Computed values

[hybrid DFT (HSE06)] ZnHgSeTe (space group P3m1): calculated energy band gap = 0.66 eV
[WC] ZnSiCl₆ (space group R3̄): calculated energy band gap = 2.13 eV
[HSE06@PBE] InAlPAs (space group Pmm2): calculated energy band gap = 1.79 eV
[DFT (PBEsol)] SiGe₃S₈ (space group C2): calculated energy band gap = 1.53 eV
[DFT-LDA] WS2 (space group P63/mmc), +1.2% biaxial strain in the (0001) plane: calculated energy band gap = 0.79 eV; vs lab value: unstrained WS2 (P63/mmc): band gap 1.4 eV (indirect, bulk)
[HSE06@PBE] InGaS₂ (space group R3m): calculated energy band gap = 1.65 eV
[DFT (r2SCAN)] VMoSe₂ (space group P3̄m1) (remark: doubtful): calculated energy band gap = 0.00 eV
[HSE06@PBE] rutile ZnF2 (space group P42/mnm), at 2.5 GPa: calculated energy band gap = 6.15 eV; vs lab value: ZnF2 (P42/mnm) at ambient pressure: band gap 7.0 eV
[DFT (r2SCAN)] HfCo₃P₂ (space group P6/mmm): calculated energy band gap = 0.00 eV
[PBEsol+SOC] Zr2InB (space group P63/mmc), +4.5% shear strain between [11-20] and [1-100]: calculated energy band gap = 0.00 eV
[PBE+D3(BJ)] MoW3S6Se2 (space group Cm), +1.6% uniaxial strain along [001]: calculated energy band gap = 0.78 eV
[hybrid DFT (HSE06)] GaAs (space group P6₃mc), fixed GaP cell: calculated energy band gap = 1.82 eV; vs lab value: unstrained GaAs (phase not stated): band gap 1.42 eV (crystalline material)
[HSE06@PBE] AlIn3O6 (space group R3), -1% biaxial strain in the (10-10) plane: calculated energy band gap = 3.12 eV
[PBE0] K4PbTe3 (space group I4/mcm), on the lattice of Tl4PbTe3: calculated energy band gap = 1.97 eV
[PBE+D3] InGaAl₂N₄ (space group P4̄2m), under biaxial strain of -0.5% in the (001) plane: calculated energy band gap = 2.00 eV
[PW91] Ru₃CoAl₆ (space group P3m1): calculated energy band gap = 0.00 eV
[GW (G0W0 from LDA)] wurtzite GaN (space group P63mc), +3.6% biaxial strain in the (0001) plane: calculated energy band gap = 2.34 eV; vs lab value: unstrained GaN (P63mc): band gap 3.36 eV (300 K, direct)
[SCAN] h-BN, +1.6% axial strain in the [112̄0] direction: calculated energy band gap = 3.94 eV; vs lab value: unstrained BN (hexagonal, P63/mmc): band gap 6.4 eV (approximate)
[PBE0] BaPbPI (space group Pmm2): calculated energy band gap = 1.26 eV
[DFT (PBE)] SnSi2Ge3 (space group Imm2), +2.4% biaxial strain in the (001) plane, other dimensions held: calculated energy band gap = 0.00 eV
[DFT (r2SCAN)] Sn5Ge11 (space group Pmm2), -0.75% biaxial strain in the (010) plane: calculated energy band gap = 0.00 eV
[HSE06@PBE] Al3GaSb2As2 (space group Cmm2), +3.6% biaxial strain in the (001) plane, other dimensions held: calculated energy band gap = 0.87 eV
[PW91] TiNbAl₂ (space group P4/mmm): calculated energy band gap = 0.00 eV
[hybrid DFT (HSE06)] MoSeTe (space group P3m1): calculated energy band gap = 0.33 eV
[hybrid DFT (HSE06)] Ge₂SiN₄ (space group R3m): calculated energy band gap = 3.24 eV
[hybrid DFT (HSE06)] Ag₄AlVO₆ (space group F222): calculated energy band gap = 1.15 eV
[DFT-LDA] TaNb₂VN₄ (space group R3m): calculated energy band gap = 0.00 eV
[HSE06@PBE] MgZnSe₂ (space group P3m1): calculated energy band gap = 2.74 eV
[DFT (PBEsol)] BaCaZr₂O₆ (space group I4̄2m), fixed BaCaTi₂O₆ cell: calculated energy band gap = 4.04 eV
[PW91] CdHgSTe (space group P3m1), +2% biaxial strain in the (0001) plane, other dimensions held: calculated energy band gap = 0.00 eV
[PBE+U] rutile VO₂ (space group P4₂/mnm), at a pressure of 3 GPa: calculated energy band gap = 0.00 eV; vs lab value: VO2 (monoclinic) at ambient pressure: band gap 0.7 eV (semiconducting phase below 67 C)
[DFT (PBE)] HfSiC2 (space group P3m1): calculated energy band gap = 0.89 eV